Computed values

Crystal	Symmetry	Functional	Elastic constant C44 [GPa]	Poisson's ratio (Hill average)	Vickers hardness (empirical estimate) [GPa]	Longitudinal speed of sound in a polycrystal [km/s]	Transverse speed of sound in a polycrystal [km/s]	Elastic Debye temperature [K]
ordered AlP₀.₈₇₅Sb₀.₁₂₅	R3m, No. 160	MACE-MPA-0 (machine-learned potential)	35.67	0.306	6.005	7.302	3.863	461.7